Calculated properties

According to harmonic transition-state theory on RPBE//rev-vdW-DF2, the elementary step Al(CH3CH(CH3)O)(CH3)2* → Al(CH3)2* + CH3CH(CH3)O* over γ-TiAl(110) with Al termination has a log10 of the rate constant of the forward reaction in s⁻¹ at 200 °C of 6.0, a log10 of the rate constant of the forward reaction in s⁻¹ at 300 °C of 7.3, a log10 of the rate constant of the forward reaction in s⁻¹ at 400 °C of 8.3, a log10 k_b (s⁻¹ per site, unit coverages) at 300 °C of 9.2 and a log₁₀ of the surface reaction probability per collision from the gas phase at 300 °C of -6.2.
At the rev-vdW-DF2 level, *MoO2I2 + *Si → *MoO2I + *SiI on Mo(321) (remark: this method missed its lab check; no saddle, and the path may rise further; the top lies below the separated reactants or products) shows an E_max(proposed path) − ΣE(separately adsorbed reactants) of 1.43 eV.
At the optB86b-vdW on r²SCAN geometries level, sodium diffusion by exchange with a vacancy in hexagonal WC (tungsten carbide) in P-6m2, no. 187 (substitutional on the W site, paired with V_W) (remark: not checked against measurements; activation energies built on it missed their lab check) shows a barrier to migration parallel to the (001) plane of 3.68 eV, an E_m (3D), upper bound of 4.17 eV and a peak energy of the highest impurity–vacancy exchange step, measured from the most strongly bound impurity–vacancy pair of 1.12 eV.
According to rev-vdW-DF2//r²SCAN+rVV10, the reaction SiH3Cl(g) → SiH3* + Cl* (dissociative adsorption) at two bonded surface atoms (bare Ge and bare Ge) on Ge(110) surface with its remaining dangling bonds terminated by H (in-plane supercell area 1.36 nm²) (remark: not checked against measurements) has an adsorption energy prior to reaction, negative for binding of -0.32 eV and a reaction energy with the separated reactants as the zero of energy, to the product of -1.24 eV.